First-principles data

Formula  Space group  Method  Remark  Result
Nb3B4  Immm  RPBE//rev-vdW-DF2  not checked against measurements  harmonic enthalpy of formation at 298 K -0.797 eV/atom
zirconium tetrabromide  P2/c, No. 13  optB88-vdW//rev-vdW-DF2  not checked against measurements; has imaginary modes  harmonic enthalpy of formation at 298 K (from solid Zr and Br2 gas at 1 bar) -1.727 eV/atom
MoCl5  P-1  optB88-vdW//rev-vdW-DF2  not checked against measurements; has imaginary modes; open d shells are described poorly without a U  harmonic enthalpy of formation at 298 K (from solid Mo and Cl2 gas at 1 bar) -1.059 eV/atom
nickel nitride  P6322, No. 182  optB88-vdW//rev-vdW-DF2  not checked against measurements  harmonic enthalpy of formation at 298 K (from solid Ni and N2 gas at 1 bar) -0.016 eV/atom
Ru4Si3  Pnma, No. 62  optB88-vdW//rev-vdW-DF2  -  harmonic enthalpy of formation at 298 K -0.416 eV/atom
hexagonal zirconium monophosphide  -  r2SCAN+rVV10//rev-vdW-DF2  not checked against measurements  harmonic enthalpy of formation at 298 K (from solid Zr and black phosphorus) -1.583 eV/atom
C54 titanium disilicide  Fddd, No. 70  optB88-vdW//rev-vdW-DF2  -  harmonic enthalpy of formation at 298 K -0.436 eV/atom
Hf5Si4  P41212  rev-vdW-DF2  -  harmonic enthalpy of formation at 298 K -0.788 eV/atom
Ir3Si4  Pnma, No. 62  RPBE//rev-vdW-DF2  -  harmonic enthalpy of formation at 298 K -0.642 eV/atom
Zr2Al3  Fdd2, No. 43  optB88-vdW//rev-vdW-DF2  -  harmonic enthalpy of formation at 298 K -0.524 eV/atom
CrB-type HfAl  Cmcm, No. 63  optB88-vdW//rev-vdW-DF2  -  harmonic enthalpy of formation at 298 K -0.397 eV/atom
rhodium silicide  Pnma, No. 62  rev-vdW-DF2  -  harmonic enthalpy of formation at 298 K -0.781 eV/atom
Ti5Si4  P41212, No. 92  r2SCAN+rVV10//rev-vdW-DF2  -  harmonic enthalpy of formation at 298 K -0.847 eV/atom
tantalum phosphide  I41md, No. 109  r2SCAN+rVV10//rev-vdW-DF2  not checked against measurements  harmonic enthalpy of formation at 298 K (from solid Ta and black phosphorus) -1.043 eV/atom
platinum tetrafluoride  Fdd2, No. 43  r2SCAN+rVV10//rev-vdW-DF2  not checked against measurements; has imaginary modes  harmonic enthalpy of formation at 298 K (from solid Pt and F2 gas at 1 bar) -1.442 eV/atom
tolbachite (cupric chloride)  -  rev-vdW-DF2  not checked against measurements; open d shells are described poorly without a U  harmonic enthalpy of formation at 298 K (from solid Cu and Cl2 gas at 1 bar) -0.628 eV/atom
epsilon-dititanium nitride  -  RPBE//rev-vdW-DF2  not checked against measurements  harmonic enthalpy of formation at 298 K (from solid Ti and N2 gas at 1 bar) -1.182 eV/atom
Mo8P5  Pm, No. 6  rev-vdW-DF2  not checked against measurements  harmonic enthalpy of formation at 298 K (from solid Mo and black phosphorus) -0.499 eV/atom
Pt7Zn12  Pbam  RPBE//rev-vdW-DF2  not checked against measurements  harmonic enthalpy of formation at 298 K -0.479 eV/atom
RuO2  P42/mnm  rev-vdW-DF2  not checked against measurements; open d shells are described poorly without a U  harmonic enthalpy of formation at 298 K (from solid Ru and O2 gas at 1 bar) -1.160 eV/atom
rhombohedral aluminium carbide  -  rev-vdW-DF2  not checked against measurements  harmonic enthalpy of formation at 298 K -0.192 eV/atom
VO3  C2/m, No. 12  r2SCAN+rVV10//rev-vdW-DF2  not checked against measurements; has imaginary modes; open d shells are described poorly without a U  harmonic enthalpy of formation at 298 K (from solid V and O2 gas at 1 bar) -2.137 eV/atom
γ-Nb4N3  I4/mmm  r2SCAN+rVV10//rev-vdW-DF2  not checked against measurements  harmonic enthalpy of formation at 298 K (from solid Nb and N2 gas at 1 bar) -1.201 eV/atom
rutile-type vanadium(II) fluoride  -  r2SCAN+rVV10//rev-vdW-DF2  not checked against measurements; has imaginary modes; open d shells are described poorly without a U  harmonic enthalpy of formation at 298 K (from solid V and F2 gas at 1 bar) -3.063 eV/atom